First-principles data

We ran DFT (r2SCAN) on TiGeO<sub>4</sub> (space group Cmmm, #65) (temperature: 300, grain: 20) and found that its κ<sub>L</sub> along the highest-κ direction at 300 K (r2SCAN, BTE) is 28.75 W/m·K, its direction-averaged phonon thermal conductivity of the isotopically pure crystal at 300 K from the Boltzmann transport equation with r2SCAN is 20.03 W/m·K, its four-phonon contribution to the total scattering rate of heat-carrying phonons at 300 K (BTE, r2SCAN) is 6.6 %, its phonon mean-free-path at a normalised accumulated thermal conductivity of 0.5 at 300 K (Peierls–Boltzmann equation, r²SCAN) is 26.8 nm, its lattice contribution to the thermal conductivity along a at 300 K (Boltzmann transport, r2SCAN functional) is 13.84 W/m·K and its r2SCAN lattice thermal conductivity κ<sub>L</sub> in the b direction at 300 K from the phonon Boltzmann equation is 16.58 W/m·K.
We ran hybrid DFT (HSE06) on PtGaSnIrS2 (space group P21) and found that its formation energy is -0.56 eV atom⁻¹.